First-principles data

r2SCAN predicts that the calcium zinc cadmium silicide Ca<sub>8</sub>Zn<sub>3</sub>CdSi<sub>4</sub> (space group Pm-3m) has an enthalpy of formation of -0.38 eV atom⁻¹.
r2SCAN+SOC predicts that an Y atom occupying a Sr lattice site (9-fold site) in Sr<sub>5</sub>Ag<sub>2</sub>Zn intermetallic (space group Fmmm) (1 in 20) has a density of states within about 0.4 eV of the Fermi energy of 0.791 states/eV per atom.
r2SCAN predicts that W<sub>5</sub>Al<sub>6</sub> intermetallic (space group Cmmm) has a theoretical density of 10.81 g/cm³, an avg. NN distance r<sub>NN</sub> of 2.589 angstrom, a lattice parameter a of 4.417 angstrom, a b of 27.97 angstrom, a unit-cell parameter c of 2.689 angstrom and an average distance between W and its 13 nearest neighbours of 2.838 angstrom.
HSE06 predicts that the (101) surface of Ti4FeZn (space group P4/mmm) (11.3 Å film) (remark: doubtful: it includes the strain energy of another functional's geometry) has a surface energy γ of 2.50 J/m².
Experimentally, Y2O3 (Ia-3) has a = 10.6 Å (bixbyite, phase in directionally solidified NiO-Y2O3 eutectic, X-ray diffraction). r2SCAN predicts that cubic Y<sub>2</sub>O<sub>3</sub> has a lattice parameter a of 10.61 angstrom.
SevenNet-0 (machine-learned potential) predicts that Cd substituting for Al (7-fold site) in SrY2Ag2Al7 (space group R-3m) (1 in 28) has a ΔE<sub>sub</sub> of 0.33 eV.
HSE06 predicts that S substituting for O (2-fold site) in CaIn2As2O7 (space group R32) (3.57% S) has a lattice parameter a of 5.403 angstrom, a unit-cell parameter c of 25.80 angstrom, an average of the 2 shortest interatomic distances from the doping site of 2.341 angstrom and a change in average atomic volume of 2.162 %.
r2SCAN+rVV10 gives a (001)-oriented surface of potassium iron chloride KFeCl<sub>4</sub> (space group P2<sub>1</sub>/c) (9.7 Å film) an electron affinity (EA) of 5.60 eV.
HSE06 predicts that Pt<sub>5</sub>Zn<sub>3</sub> intermetallic (space group Cmmm) has an enthalpy of formation of -0.58 eV atom⁻¹.
HSE06 gives the neutral P self-interstitial in indium gallium phosphide In<sub>2</sub>GaP<sub>3</sub> (space group Pmn2<sub>1</sub>) (24-atom cell) a computed largest gap near E<sub>F</sub> of 0.481 eV and a computed gap between the highest occupied and lowest unoccupied levels of 0.000 eV.
LDA predicts that a (001)-oriented surface of copper zirconium telluride Cu<sub>2</sub>ZrTe<sub>3</sub> (space group C2/m) (14.3 Å film) has a density of states within about 0.2 eV of the Fermi energy of 0.094 states/eV per atom.
r2SCAN gives a neutral H interstitial in tungsten molybdenum carbide W<sub>3</sub>MoC<sub>2</sub> (space group P2/m) (36-atom cell) a density of states within about 0.4 eV of the Fermi energy of 0.485 states/eV per atom.
r2SCAN predicts that Cr2InS4 (space group I41/amd) has a lattice parameter a of 7.343 angstrom and a unit-cell parameter c of 10.38 angstrom.
HISS predicts that a Hg atom occupying a Ga lattice site in Ga<sub>2</sub>S<sub>2</sub>Se (space group I4<sub>1</sub>md) (1 in 12) has a computed largest gap near E<sub>F</sub> of 2.764 eV, a computed gap between the highest occupied and lowest unoccupied levels of 0.500 eV, a total magnetization of the cell of 1 Bohr magnetons and a maximum local spin moment of 0.505 Bohr magnetons.
LDA gives a neutral Ag-on-Mg antisite (site 2 of 2) in Mg3AgIn12 (space group P4/mmm) (32-atom cell) a density of states within about 0.4 eV of the Fermi energy of 0.424 states/eV per atom.
rev-vdW-DF2 gives a Bi atom occupying a W lattice site in tungsten molybdenum rhenium sulfide W<sub>2</sub>MoReS<sub>8</sub> (space group Imm2) (1 in 4) a density of states within about 0.4 eV of the Fermi energy of 0.400 states/eV per atom.
r2SCAN+D3(BJ)-ATM predicts that Cd replacing Sc in monoclinic ScNa3F6 (sublattice concentration 1/4) has a total magnetization of the cell of 1 Bohr magnetons and a maximum local spin moment of 0.202 Bohr magnetons.
HSE06 gives Hf<sub>2</sub>InAl intermetallic (space group P4/mmm) a density of states within about 0.4 eV of the Fermi energy of 0.486 states/eV per atom, a modulus of rigidity (Hill average) of 65.12 GPa, a Hill-averaged Young's modulus of 162.7 GPa, an elastic stiffness coefficient c<sub>11</sub> of 210.8 GPa, an elastic stiffness coefficient c<sub>12</sub> of 56.18 GPa and an elastic stiffness coefficient c<sub>13</sub> of 64.62 GPa.
WC gives MoCoNi2 (space group I4/mmm) a density of states within about 0.2 eV of the Fermi energy of 1.015 states/eV per atom and a mean magnitude of the group velocity on the Fermi surface of 2.407 10⁵ m/s.
rVV10 gives a Be atom occupying a Sb lattice site (site 1 of 3) in δ-Sb<sub>2</sub>Te (1 in 24) a density of states within about 0.4 eV of the Fermi energy of 0.206 states/eV per atom.
HSEsol gives the (110) surface of CoPt2Ni (space group Pmm2) (4.3 Å film) (remark: doubtful: it includes the strain energy of another functional's geometry) a surface energy γ of 1.83 J/m².
PET-OMat-S (machine-learned potential) gives a (100)-oriented surface of rutile-type CrO<sub>2</sub> (11.0 Å film) a surface energy γ of 1.21 J/m².
PBEsol predicts that Co<sub>2</sub>AgCu<sub>2</sub> intermetallic (space group R3m) has a density of states within about 0.4 eV of the Fermi energy of 0.918 states/eV per atom, a spin polarisation near the Fermi level of -65.54 % and a maximum local spin moment of 1.678 Bohr magnetons.
optPBE-vdW predicts that Ca substituting for Mg (4-fold site) in Mg9Si5 (space group P63/m) (1 in 18) has a density of states within about 0.4 eV of the Fermi energy of 0.106 states/eV per atom.